{"formula": "α-titanium silicon carbide", "case": "(10-10)-oriented single crystal, current in the (10-10) plane at 90° to [-12-10], completely diffuse boundary scattering at the surfaces", "xc": "r2SCAN + a Boltzmann size-effect model", "remark": "not checked against measurements; its bulk resistivity comes from a calculation that missed its lab check", "square-wire resistivity at 295 K (5 nm wide) [μΩ cm]": 42.6, "square-wire resistivity at 295 K (10 nm wide) [μΩ cm]": 33.9, "square-wire resistivity at 295 K (20 nm wide) [μΩ cm]": 28.9}
{"formula": "bare CoSi2(111), ending in a Si-Co-Si trilayer", "case": "surface Co atom (bonded to 7 Si, and to Si of the adsorbate; 0.4 Å below the adsorbate-free surface's top heavy atom) beside reacted SiHCl3 (split into Cl2Si (on Co and Si), H (on Si) and Cl (on Co and Si)), coverage 0.91 per nm²", "xc": "r2SCAN ΔSCF on r2SCAN+rVV10 geometries", "remark": "its lab check passed, but had no case like this; its calibration, in a metal, may not carry over; other products may be lower", "core-level Co 2p3/2 binding energy (from the Fermi level, calibrated to one measured line) [eV]": 778.93}
{"formula": "clean Ge(001) 2×1", "case": "reaction Si2H6(g) → Si2H5* + H* (dissociative adsorption; Si2H5 goes to the Ge atom and H to the Si atom) at the two atoms of one dimer (bare Ge and bare Si), 2.56 nm² surface cell", "xc": "transition-state theory on RPBE//r2SCAN+rVV10", "remark": "r2SCAN+rVV10 missed its lab check on barriers", "log10 of the rate of crossing the barrier in s⁻¹ (from the gas at 1 Torr, per free site, 300 °C)": -3.2, "log10 of the rate of crossing the barrier in s⁻¹ (from the gas at 1 Torr, per free site, 400 °C)": -2.5, "log10 of the rate of crossing the barrier in s⁻¹ (from the gas at 1 Torr, per free site, 500 °C)": -2.0}
{"formula": "diamond cubic Si", "sg": "Fd-3m", "case": "vacancy of Si next to a vacancy of Si, charge -1, spin 1/2, about Cs symmetry, nucleus: Si with 3 Si at 2.36 to 2.40 Å, 3.58 Å from the atom with the most spin, mean of 2 alike", "xc": "DD-PBE0 on HSE06 geometries", "remark": "the ground state is unsure; may not be the lowest state of this charge; may be spin-contaminated; not the lowest state that a search found; the isotropic part lacks core polarization", "isotropic ²⁹Si hyperfine coupling a [MHz]": -319, "axial ²⁹Si hyperfine coupling b (A∥ = a + 2b) [MHz]": -17.0}
{"formula": "bare Ru(0001) surface", "case": "reaction SiMe2(NMe2)2 → SiMe2(NMe2)* + NMe2* (SiMe2(NMe2)2 = bis(dimethylamino)dimethylsilane), 1.01 nm² supercell", "xc": "optB88-vdW//r2SCAN+rVV10", "remark": "not checked against measurements", "reaction energy (from the separated reactants to the adsorbed products) [eV]": -1.83}
{"formula": "NbSi2 (niobium disilicide)", "sg": "P6_422", "case": "(10-12) slab, outer planes as cut: Si/NbSi/Nb/NbSi at depths of 0.0/0.4/0.8/1.3 Å", "xc": "r2SCAN+rVV10//rev-vdW-DF2", "remark": "not checked against measurements", "surface energy (at mid-range chemical potentials) [J/m²]": 2.88}
{"formula": "gas-phase reaction SeH(NMe2) → Se + HNMe2", "xc": "r2SCAN-D4//PBE0-D3(BJ)", "remark": "not checked against measurements; the saddle lies below the separated products; the products need a change of spin", "activation enthalpy at 298 K (one step) [kJ/mol]": 127.1}
{"formula": "transition state of the gas-phase oxidative addition Ru(dmbd)(CO)2 + CH3OH → RuH(CH3O)(dmbd)(CO)2", "case": "singlet path; dmbd: 2,3-dimethylbutadiene", "xc": "ωB97X-D3(BJ)", "magnitude of the imaginary frequency [cm-1]": 1075, "total Hirshfeld charge on the first reactant's atoms [e]": 0.24}
{"formula": "anatase-phase TiO2 in which 1 Sc and 1 V replace Ti atoms in a cell of 8 formula units", "case": "lowest-energy config. found, stress = 0, SG P-42m, ideal anatase axes, a ≤ b, single domain, const. strain, T = 0 K", "xc": "LDA", "remark": "the same calculation in r2SCAN+rVV10 missed its lab check", "mean static permittivity": 43.9, "static permittivity along a": 51.0, "static permittivity along b": 51.0, "static permittivity along c": 29.8}
{"formula": "wurtzite Al0.83Sc0.17N doped with 8.33% In on the cation sites", "case": "zero stress, single Al36Sc8In4N48 SQS, monodomain state", "xc": "r2SCAN", "remark": "not checked against measurements", "piezoelectric constant e33 [C/m²]": 1.78, "piezoelectric constant e31 [C/m²]": -0.64, "piezoelectric constant e15 [C/m²]": -0.30, "piezoelectric constant e31,f of a clamped film [C/m²]": -1.38}
{"formula": "SiF2CH3 adspecies on the Si termination of Mo3Si(110)", "xc": "rev-vdW-DF2", "net Bader charge on the adsorbate [e]": -0.24, "work function change on adsorption (one adsorbate per 1.35 nm²) [eV]": 0.48, "highest harmonic wavenumber of the adsorbate [cm-1]": 3018}
{"formula": "the gas-phase reaction [Sr(acac)2]2 → 2 Sr(acac)2", "case": "acac: acetylacetonato", "xc": "a collision-limit estimate on ωB97M(2)//PBE0-D3(BJ)", "remark": "not checked against measurements", "log10 of an upper bound on the high-pressure rate constant in s⁻¹ (200 °C)": -0.9, "log10 of an upper bound on the high-pressure rate constant in s⁻¹ (300 °C)": 2.6, "log10 of an upper bound on the high-pressure rate constant in s⁻¹ (400 °C)": 5.1}
{"formula": "amorphous InGaZnO4 of low density (4.75 g/cm³)", "case": "Zn atom (bonded to 4 O; 3.26 Å from the defect) at an O vacancy (charge 0; the missing O was bonded to 2 In, 1 Ga and 1 Zn; nearest metals Ga at 2.0 Å, Zn at 2.5 Å, In at 2.6 Å, In at 2.9 Å and Zn at 3.3 Å)", "xc": "r2SCAN", "remark": "not checked against measurements; a learned potential made the glass; with the core hole its sign may differ", "initial-state Zn 1s binding-energy shift (relative to its element's mean in the defect-free film) [eV]": 0.37, "initial-state Zn 1s binding-energy shift (relative to the same atom without the defect) [eV]": 0.00}
{"formula": "initially bare wurtzite ZnO(10-10), after adsorbing 4.5 HBr per nm²", "case": "1.34 nm² cell", "xc": "rev-vdW-DF2//r2SCAN+rVV10", "shift of the vacuum level from the unmodified surface (against the potential deep in the slab) [eV]": 0.89}
{"formula": "cubic BAs", "sg": "F-43m", "case": "Fe on B's site, neutral, 1 unpaired electron, 1e20 defects/cm³", "xc": "r2SCAN + T-matrix and Boltzmann transport", "remark": "this method missed its lab check; leaves out scattering by the defect's spin or reorientation; rough, as its spin state depends on the k-points", "mean phonon-defect scattering rate from the force-constant change alone (1.5 THz) [ns⁻¹]": 130, "mean phonon-defect scattering rate from the force-constant change alone (2 THz) [ns⁻¹]": 620, "mean phonon-defect scattering rate from the force-constant change alone (3 THz) [ns⁻¹]": 76, "mean phonon-defect scattering rate from the force-constant change alone (4 THz) [ns⁻¹]": 73, "mean phonon-defect scattering rate from the force-constant change alone (6 THz) [ns⁻¹]": 75, "mean phonon-defect scattering rate from the force-constant change alone (8 THz) [ns⁻¹]": 59}
{"formula": "bare (010) surface of α-MoO3", "case": "ligand transfer O* + SO2Cl2 → O-SO2Cl* + Cl*, which hands Cl to a top Mo atom (originally bonded to 6 O), 1.29 nm² surface cell", "xc": "transition-state theory on r2SCAN+rVV10", "remark": "not checked against measurements; a lower path may exist; the slab may be too thin", "log10 of the rate of crossing the barrier in s⁻¹ (from the gas at 1 Torr, per free site, 150 °C)": -24.3, "log10 of the rate of crossing the barrier in s⁻¹ (from the gas at 1 Torr, per free site, 250 °C)": -19.5, "log10 of the rate of crossing the barrier in s⁻¹ (from the gas at 1 Torr, per free site, 350 °C)": -16.3, "log10 of the rate constant of crossing the barrier in s⁻¹ (from the adsorbed state, 150 °C)": -16.6, "log10 of the rate constant of crossing the barrier in s⁻¹ (from the adsorbed state, 250 °C)": -11.2, "log10 of the rate constant of crossing the barrier in s⁻¹ (from the adsorbed state, 350 °C)": -7.4}